Computed values

The gallium vacancy next to the fluorine interstitial in wurtzite gallium(III) nitride (charge +1, spin 3/2, about C3v symmetry, nucleus: Ga with 4 N at 1.94 to 1.95 Å, 3.46 Å from the atom with the most spin, mean of 3 alike) was studied in r2SCAN on HSE06 geometries (remark: a state with opposed spins is lower; the ground state is unsure), where its ⁶⁹Ga quadrupole coupling constant equals 2.58 MHz and its Voronoi atomic spin population ρ equals -0.001 electrons.
Within r2SCAN on HSE06 geometries, As on O's site in β-Ga2O3 in C2/m (charge 0, spin 1/2, on the O site with 3 Ga at a mean 1.91 Å, about Cs symmetry, nucleus: Ga with 5 O at 1.94 to 2.17 Å and 1 As at 2.34 Å, 2.34 Å from the atom with the most spin, mean of 2 alike) (remark: this charge is never the stable one) is found to have a ⁶⁹Ga quadrupole coupling constant of -31.2 MHz and a Voronoi atomic spin population ρ of 0.024 electrons.